First-principles data

DFT-LDA run on monoclinic At2I [C2] finished: lowest ω_opt(Γ) (< 0 if imaginary) = 15.22 1/cm
DFT (PBEsol) run on tetragonal Ga5CuHf [P4/mmm] finished: lowest ω_opt(Γ) (< 0 if imaginary) = 76.83 1/cm, phonon contribution to the basal-plane electrical resistivity at 300 K = 23.11 uOhm cm, phonon-limited electrical resistivity ρ_c at 300 K = 25.06 uOhm cm, electron-phonon coupling strength λ = 0.731, mean free path of electrons at 300 K = 5.053 nm
r2SCAN meta-GGA run on tetragonal GaSc2Mg [P4/mmm] finished: lowest ω_opt(Γ) (< 0 if imaginary) = 127.5 1/cm
HSE06 hybrid DFT run on L12 Pd3Ti, under biaxial strain of +1% in the (001) plane finished: lowest ω_opt(Γ) (< 0 if imaginary) = 115.4 1/cm
DFT (PBEsol) run on CsBrF [I4/mmm] finished: lowest ω_opt(Γ) (< 0 if imaginary) = 34.27 1/cm
r²SCAN+D3(BJ) run on orthorhombic ZnCuCl3 [Cmc21] finished: lowest ω_opt(Γ) (< 0 if imaginary) = -56.95 1/cm, ⟨ε_∞⟩ = 3.542, directionally averaged long-wavelength refractive index = 1.882
SevenNet-0 (machine-learned potential) run on monoclinic Ga2AlAsO7 [Cm] finished: lowest ω_opt(Γ) (< 0 if imaginary) = 31.05 1/cm
r2SCAN meta-GGA run on SrMg2S3 [P-3m1] finished: lowest ω_opt(Γ) (< 0 if imaginary) = 105.9 1/cm, average lattice thermal conductivity at 300 K = 3.741 W/m·K, κ_lat ⊥ c at 300 K = 3.973 W/m·K, κ_L,c(300 K) = 3.276 W/m·K, κ_l,avg (300 K, no isotope scattering) = 3.788 W/m·K
DFT (PBEsol) run on CdZn4Se2Te3 [R3m], -1% uniaxial strain along [1-100] finished: lowest ω_opt(Γ) (< 0 if imaginary) = 24.63 1/cm
DFT (PBEsol) run on PbFCl-type LaSeF [P4/nmm] finished: lowest ω_opt(Γ) (< 0 if imaginary) = 80.95 1/cm
r²SCAN+D3(BJ) run on hexagonal BBr3 [P63/m], at 1 GPa finished: lowest ω_opt(Γ) (< 0 if imaginary) = 38.99 1/cm
vdW-DF-cx run on 2H-WTe2 [P63/mmc], +1.6% uniaxial strain along [0001] finished: lowest ω_opt(Γ) (< 0 if imaginary) = 26.09 1/cm
PET-OMat-S (machine-learned potential) run on orthorhombic Al2RuY [Cmcm] finished: lowest ω_opt(Γ) (< 0 if imaginary) = 91.37 1/cm
rev-vdW-DF2 run on CaPtAu2 [P4/mmm] finished: lowest ω_opt(Γ) (< 0 if imaginary) = 93.06 1/cm
DFT (PBEsol) run on tetragonal CdAuCs2I [P4/nmm] finished: lowest ω_opt(Γ) (< 0 if imaginary) = 10.16 1/cm
DFT (PBEsol) run on delafossite PdRhO2, ε_[11-20] = -3%, uniaxial finished: lowest ω_opt(Γ) (< 0 if imaginary) = 143.0 1/cm
PET-OMat-S (machine-learned potential) run on tetragonal SnCaP2 [I-42d] finished: lowest ω_opt(Γ) (< 0 if imaginary) = 89.02 1/cm
DFT (PBEsol) run on triclinic SnCu2BeSeS3 [P1], at 20 GPa finished: lowest ω_opt(Γ) (< 0 if imaginary) = 61.47 1/cm
DFT (PBEsol) run on monoclinic Ga2Li2Se3Te [C2], under biaxial strain of +2% in the (010) plane finished: lowest ω_opt(Γ) (< 0 if imaginary) = 60.12 1/cm, ⟨ε_∞⟩ = 6.537, directionally averaged long-wavelength refractive index = 2.557
r2SCAN meta-GGA run on orthorhombic SnSrO3 [Imma], under +0.75% shear between [010] and [100] finished: lowest ω_opt(Γ) (< 0 if imaginary) = 70.68 1/cm, ⟨ε_∞⟩ = 3.968, directionally averaged long-wavelength refractive index = 1.992
DFT (PBEsol) run on TiMo2TaSi4 [Pmm2], -3% uniaxial strain along [010] finished: lowest ω_opt(Γ) (< 0 if imaginary) = 49.28 1/cm
DFT (PBEsol) run on tetragonal Al5NiY [P4/mmm] finished: lowest ω_opt(Γ) (< 0 if imaginary) = 154.5 1/cm, phonon contribution to the basal-plane electrical resistivity at 300 K = 8.650 uOhm cm, phonon-limited electrical resistivity ρ_c at 300 K = 21.76 uOhm cm, electron-phonon coupling strength λ = 0.245, mean free path of electrons at 300 K = 14.63 nm
r2SCAN meta-GGA run on Hf4Fe [I4/m], at 6 GPa finished: lowest ω_opt(Γ) (< 0 if imaginary) = 42.35 1/cm
PET-MAD-S 1.6 (machine-learned potential) run on TaW2MoP4 [Pmm2] finished: lowest ω_opt(Γ) (< 0 if imaginary) = 114.3 1/cm